{"compound": "Sc5InN6", "space_group": "C2/m, No. 12", "system": "(100) surface, slab thickness = 4.8 Å", "method": "DFT (PBEsol)", "E_surf [J m⁻²]": 3.2}
{"compound": "Ge2SiC", "space_group": "P3m1, No. 156", "system": "(11-20) surface, slab thickness = 5.4 Å", "method": "DFT (PBE)", "E_surf [J m⁻²]": 0.8}
{"compound": "MgScGaO4", "space_group": "R3m, No. 160", "system": "(11-20) surface, slab thickness = 8.2 Å", "method": "SevenNet-0 (machine-learned potential)", "remark": "doubtful: the cells may differ in a second way, such as a distortion that only some of them made, so their differences needn't come from the stated change", "E_surf [J m⁻²]": 1.1}
{"compound": "Ti2CN", "space_group": "R-3m", "system": "(11-20) surface, 7.5 Å film", "method": "r2SCAN meta-GGA", "remark": "doubtful: it includes the strain energy of another functional's geometry", "E_surf [J m⁻²]": 3.4}
{"compound": "TiIrSi2", "space_group": "Pmc21, No. 26", "system": "(110) surface, slab thickness = 8.9 Å", "method": "DFT (PBEsol)", "E_surf [J m⁻²]": 1.1}
{"compound": "rutile-type iridium oxide", "system": "(001) surface, slab thickness = 6.3 Å", "method": "DFT (PBEsol)", "E_surf [J m⁻²]": 2.6}
{"compound": "SbTe", "space_group": "P-3m1, No. 164", "system": "(10-10) surface, slab thickness = 5.0 Å", "method": "DFT (PBEsol)", "E_surf [J m⁻²]": 0.4}
{"compound": "w-aluminum nitride", "system": "(10-10) surface, slab thickness = 10.8 Å", "method": "DFT-LDA", "remark": "doubtful: it includes the strain energy of another functional's geometry", "E_surf [J m⁻²]": 2.4}
{"compound": "zircon-type ScAsO4", "space_group": "I41/amd", "system": "(110) surface, 4.8 Å film", "method": "DFT (PBE)", "E_surf [J m⁻²]": 0.7}
{"compound": "Ga2AlAs2Sb", "space_group": "I-4m2, No. 119", "system": "(100) surface, slab thickness = 4.2 Å", "method": "DFT (PBEsol)", "remark": "doubtful: it includes the strain energy of another functional's geometry", "E_surf [J m⁻²]": 0.5}
{"compound": "Ta2NbC3", "space_group": "I4/mmm, No. 139", "system": "(110) surface, slab thickness = 8.9 Å", "method": "PET-OMat-S (machine-learned potential)", "E_surf [J m⁻²]": 1.2}
{"compound": "CoAgSi4", "space_group": "R-3m, No. 166", "system": "(11-20) surface, slab thickness = 3.8 Å", "method": "DFT (PBEsol)", "E_surf [J m⁻²]": 1.3}
{"compound": "Sr2CuO4", "space_group": "I4/mmm, No. 139", "system": "(001) surface, slab thickness = 18.1 Å", "method": "DFT (PBE)", "remark": "doubtful: it includes the strain energy of another functional's geometry", "E_surf [J m⁻²]": 0.4}
{"compound": "PdNiSi2", "space_group": "P21/m, No. 11", "system": "(001) surface, slab thickness = 17.5 Å", "method": "rev-vdW-DF2", "remark": "doubtful: it includes the strain energy of another functional's geometry", "E_surf [J m⁻²]": 1.9}
{"compound": "Pd3Zn", "space_group": "P63/mmc, No. 194", "system": "(0001) surface, slab thickness = 9.0 Å", "method": "PET-MAD-S 1.6 (machine-learned potential)", "E_surf [J m⁻²]": 1.4}
{"compound": "In3NPAs", "space_group": "Imm2, No. 44", "system": "(100) surface, slab thickness = 8.0 Å", "method": "DFT (PBEsol)", "E_surf [J m⁻²]": 0.6}